At the transition-state theory on optB88-vdW//r2SCAN+rVV10 level, W(CO)6 adsorbed on a full inhibitor layer of (dimethylamino)trimethylsilane (bound by SiMe3(NMe2) + H* → SiC3H9* + C2H7N; 2.7 per nm²), less one molecule per cell, on non-crystalline Al2O3 with 7.2 surface OH groups per square nanometer (1.11 nm² surface unit cell, gas-phase pressure of 10 Pa) (remark: not checked against measurements; one patch of a glass that a learned potential made; the slab has a lower form; with estimated vibrations) shows a log10 of the equilibrium fractional coverage by the intact molecule, ignoring reactions (250 °C) of -5.2.
At the transition-state theory on optB88-vdW//r2SCAN+rVV10 level, tetrakis(dimethylamido)molybdenum adsorbed on a full inhibitor layer of acetic acid (bound by AcOH → C2H3O2* + ½ H2; 7.4 per nm²) on bare W(110) slab (1.48 nm² surface unit cell, gas-phase pressure of 10 Pa) (remark: not checked against measurements; with estimated vibrations) shows a log10 of the equilibrium fractional coverage by the intact molecule, ignoring reactions (250 °C) of -8.7.